Computed values

1. Rb2GeSe3 (space group C2/m, No. 12): r2SCAN+rVV10 EFG Vzz (Ge) -8.04 ×10²¹ V/m², germanium electric field gradient (EFG) asymmetry parameter 0.72, Ge quadrupolar coupling magnitude 38.1 MHz, highest ν_NQR(Ge) 6.07 MHz
2. C6H16Ag2Cl4N2 (space group P21/c): r2SCAN+rVV10 shifted to the HSE06 gap zero-frequency electronic refractive index 1.72, ion-clamped dielectric constant 2.97, refractive index at a wavelength of 589 nm 1.75, birefringence in the long-wavelength limit 0.034, double refraction for 589 nm light 0.037, reciprocal dispersive power 40